Computed values

Calculations on CH3O on Cl-precovered Mo(321) (7.2 Cl/nm²) (1.11 nm² cell) with rev-vdW-DF2 yield a net Bader charge on the adsorbate of -0.53 e, a work function change on adsorption of -0.30 eV and a highest harmonic wavenumber of the adsorbate of 3030 cm-1. With r2SCAN meta-GGA, we obtain for the C–O complex (C_B–O_N) in c-BN (charge +1, C3v symmetry, atom: the defect's C, with 3 N as neighbours) a single-atom (Einstein) wavenumber (stiffest axis, with all other atoms held) of 1021 cm-1, a single-atom (Einstein) wavenumber (middle axis, with all other atoms held) of 1013 cm-1 and a single-atom (Einstein) wavenumber (softest axis, with all other atoms held) of 643 cm-1. Calculations on a Cl interstitial in orthorhombic MoN [#62] (another low site, Cl takes a site of N and pushes that atom out, Cl next to 6 Mo and 8 N, host N displaced off the lattice sites, 0.10 Å from the nearest ideal N site) with r2SCAN meta-GGA yield a Bader charge of Cl of -0.81 e and a Bader volume of Cl of 13.4 Å³. With r2SCAN+rVV10, we obtain for the ligand transfer O* + BBr3 → O-BBr2* + Br*, which hands Br to a top Al atom (originally bonded to 3 O) on pristine amorphous Al2O3 surface (1.11 nm² cell) (remark: one patch of a glass that a learned potential made) a length of the new Br-Al bond in the product of 2.28 Å and a length of the new B-O bond in the product of 1.35 Å. Calculations on the band of the Ru-N stretch of NH bonded to N and Ru (one mode per cell) at the reacting site after the step O-Ru(EtCp)* + N2H4 → O-Ru(NHNH2)* + EtCpH (earlier: Ru(EtCp)(dmpd) binds at O-H and loses dmpd as Hdmpd; dmpd = 2,4-dimethylpentadienyl) on hydroxylated α-cristobalite SiO2(101) (single silanols, 4.9 OH/nm²) (1.6 nm² cell) with rev-vdW-DF2 (remark: the product may have lower forms) yield a mean length of the stretching bonds of 2.008 Å. Calculations on K substituting for Mo in 2H-MoSe2 with r2SCAN+rVV10 (remark: this charge state isn't settled) yield a Bader charge of the K atom (defect charge -3) of 0.61 e. Calculations on Hf(N(CH3)2)3Cp adsorbed on Si-terminated HfSi(210) (axes b < c < a) with optB88-vdW//rev-vdW-DF2 (remark: the same calculation in rev-vdW-DF2 missed its lab check) yield a formation energy (against Hf(N(CH3)2)3Cp(g)) of -1.76 eV and a formation energy (against Hf(s), CH4(g), NH3(g) and H2(g)) of 7.00 eV. With HSE06 ΔSCF on r2SCAN geometries, we obtain for the nearest metal to an H on metal at an O vacancy holding one H (charge -1; with two electrons trapped on metals) in amorphous In-Ga oxide (In:Ga = 3:1) (remark: not checked against measurements; a learned potential made the glass; most sites may ionize in a larger cell; some sites aren't minima in HSE06; most sites are probably less stable than at charge +1) a scatter (1σ) of the core-level In 3d binding-energy shift (over 7 sites where that is In) of 0.39 eV.